Simulation summary

Crystal & Symmetry & Functional & Result \\
\hline
Sr$_2$Pd$_4$BiSb$_3$ & P-4m2 & r2SCAN meta-GGA & ε′(633 nm) -7.3; ε$_2$ at 633 nm 7.2 \\
HoCuP$_2$ & P4/nmm & r2SCAN meta-GGA & reflectivity (450 nm) 36 %; reflectivity (550 nm) 43 %; reflectivity (633 nm) 45 %; reflectivity (650 nm) 46 % \\
CsTi$_2$Cl$_7$ & P2/c & r2SCAN+U+rVV10 & net magnetic moment μ 0.00 μB/atom \\
Sr$_2$La$_2$MgTi$_3$O$_{12}$ & P1 & r2SCAN meta-GGA & mean atoms-in-molecules (AIM) charge on Sr 1.62 e; mean atoms-in-molecules (AIM) charge on La 2.16 e; mean atoms-in-molecules (AIM) charge on Mg 1.75 e; mean atoms-in-molecules (AIM) charge on Ti 2.32 e; mean atoms-in-molecules (AIM) charge on O -1.36 e \\
Sr$_2$CaPd$_3$As$_4$ & P-4m2 & r2SCAN meta-GGA & 400–700 nm absorption cross section per volume of a sphere in water in the small-particle limit 22 μm²/μm³; 700–1350 nm absorption cross section per volume of a sphere in water in the small-particle limit 11 μm²/μm³ \\
filled skutterudite LaCo$_4$Sb$_{12}$ & - & r2SCAN meta-GGA & closest Co–Sb contact distance 2.56 angstrom; closest La–Sb contact distance 3.42 angstrom \\
PdGaCrO$_6$ & P4$_2$nm & r2SCAN meta-GGA & mean atoms-in-molecules (AIM) charge on Pd 1.61 e; mean atoms-in-molecules (AIM) charge on Ga 2.05 e; mean atoms-in-molecules (AIM) charge on Cr 2.20 e; mean atoms-in-molecules (AIM) charge on O -0.98 e \\
Na$_2$GaBSe$_4$ & I-4 & r2SCAN meta-GGA & average electron effective mass 0.27 m₀ \\
CdBeSe$_2$ & P-4m2 & r2SCAN meta-GGA & ab-plane effective electron mass 0.17 m₀; electron m* (∥ c) 0.21 m₀ \\
AgSeH & Ama2 & r2SCAN meta-GGA & hole mass along the a-axis 0.16 m₀; hole effective mass along the c axis 0.88 m₀; effective hole mass parallel to b 1.2 m₀ \\
AgAl$_2$O(BO$_3$)$_2$ & C2 & HSE06 hybrid DFT & calculated band gap 1.72 eV \\
Y$_2$Pd$_2$Sn & Cmmm & r2SCAN meta-GGA & atomic volume 22.3 A^3/atom \\
Sb$_2$SeS$_2$ & R-3m & r2SCAN+rVV10 & electron DOS effective mass 0.40 m₀; effective density of states in the conduction band at 300 K 6.3e+18 cm^-3; energy distance from the lowest conduction band to the next 0.74 eV; effective hole mass 0.57 m₀; hole density-of-states effective mass 1.8 m₀; effective DOS N$_v$ (T = 300 K) 5.8e+19 cm^-3 \\
La$_8$RuAl$_2$ & C2/m & r2SCAN meta-GGA & elastic tensor component C$_{46}$ 4.5 GPa \\
BaYb$_2$Mo$_4$O$_{16}$ & C2/c & r2SCAN meta-GGA & V$_{zz}$ at the Ba nucleus -14.4 ×10²¹ V/m²; (V$_{xx}$ − V$_{yy}$)/V$_{zz}$ at the Ba site 0.65; Ba quadrupolar coupling magnitude 82.2 MHz; highest pure quadrupole resonance frequency of barium 43.9 MHz \\
K$_2$PrNdSe$_4$ & P2/m & r2SCAN+rVV10 & mean Bader atomic volume of potassium 21.5 Å3; mean Bader atomic volume of praseodymium 20.8 Å3; mean Bader atomic volume of neodymium 20.2 Å3; mean Bader atomic volume of selenium 40.5 Å3 \\
Ta$_2$PdSe$_4$S$_2$ & C2/m & r2SCAN+rVV10 & ω$_p$ 1.63 eV; Fermi velocity v$_F$ (rms) 3.74 ×10⁵ m/s; ρλ 81.6 ×10⁻¹⁶ Ω m²; minimum unscreened plasma frequency 0.36 eV; Drude plasma energy (maximum over directions) 2.63 eV; ρ$_{0λ}$ along the best axis 32.7 ×10⁻¹⁶ Ω m² \\
Hf2TaIr & P4/mmm & r2SCAN meta-GGA & bare Drude plasma energy 4.89 eV; lowest unscreened intraband plasma energy over electric-field directions 3.19 eV; energy of the lowest-lying plasmon 19.50 eV; −ε′/ε″ (633 nm) 0.31; solar absorptance α$_s$ (opaque) 38 %; daylight transmittance of a 10 nm film 30 % \\
BaAu$_2$Sn$_2$ & I4/mmm & r2SCAN meta-GGA & ρλ figure of merit along the worst transport axis 26.0 ×10⁻¹⁶ Ω m² \\
MgZr$_4$O$_9$ & C2/m & r2SCAN meta-GGA & hole effective mass along the c axis 5.7 m₀; effective hole mass parallel to b 8.7 m₀ \\
BaAu$_3$Al$_4$ & P4/mmm & r2SCAN meta-GGA & mean Bader atomic volume of barium 25.4 Å3; mean Bader atomic volume of gold 35.5 Å3; mean Bader atomic volume of aluminum 9.2 Å3 \\
MnRhTe & F-43m & r2SCAN meta-GGA & atomic volume 19.3 A^3/atom \\
Sr$_2$AgAu$_4$Si$_3$ & P-4m2 & r2SCAN meta-GGA & ρλ figure of merit along the worst transport axis 24.2 ×10⁻¹⁶ Ω m² \\
Ca$_2$Ag$_3$F$_8$ & C2/m & HSE06 hybrid DFT & calculated band gap in one spin channel 4.35 eV \\
Fe7Ge3 & C2/m & r2SCAN meta-GGA & mean Bader atomic volume of iron 11.4 Å3; mean Bader atomic volume of germanium 15.2 Å3 \\
Ca$_4$O(PO$_4$)$_2$ (TTCP) & P2$_1$ & r2SCAN meta-GGA & elastic tensor component C$_{11}$ 169 GPa; elastic tensor component C$_{12}$ 53.6 GPa; elastic tensor component C$_{13}$ 56.3 GPa; elastic tensor component C$_{22}$ 141 GPa; elastic tensor component C$_{23}$ 42.4 GPa; elastic tensor component C$_{33}$ 155 GPa \\
tetragonal Cu2ZnTiS4 & I-42m & r2SCAN meta-GGA & bulk modulus 84 GPa \\
TiAg$_4$Zn$_5$ & P4/mmm & r2SCAN meta-GGA & Ti magnetic moment 0.78 Bohr magnetons \\
BaMnS3 & Pnma & HSE06 hybrid DFT & calculated smallest direct band-gap energy E$_g$,dir 1.05 eV \\
RbGaThBr$_6$ & P-31c & r2SCAN+rVV10 & Ga quadrupolar coupling magnitude 1.46 MHz; highest pure quadrupole resonance frequency of gallium 0.729 MHz; V$_{zz}$ at the Th nucleus 2.41 ×10²¹ V/m²; (V$_{xx}$ − V$_{yy}$)/V$_{zz}$ at the Th site 0.00; Th quadrupolar coupling magnitude 181 MHz; highest pure quadrupole resonance frequency of thorium 54.4 MHz \\
ZrMo5 & C2/m & r2SCAN meta-GGA & ρλ figure of merit along the worst transport axis 11.8 ×10⁻¹⁶ Ω m² \\
Cu$_2$ZnGa & Pmmn & r2SCAN meta-GGA & V$_{zz}$ at the Cu nucleus 0.52 ×10²¹ V/m²; (V$_{xx}$ − V$_{yy}$)/V$_{zz}$ at the Cu site 0.79; Cu quadrupolar coupling magnitude 2.76 MHz; highest pure quadrupole resonance frequency of copper 1.52 MHz; V$_{zz}$ at the Zn nucleus -0.31 ×10²¹ V/m²; (V$_{xx}$ − V$_{yy}$)/V$_{zz}$ at the Zn site 0.94 \\